## Th2S2SeH2, Bi substituting for Se in a sheet, 1 in 4
rMS-RPBEl results
remark: doubtful: it includes the strain energy of another functional's geometry
ΔE<sub>sub</sub>: 3.67 eV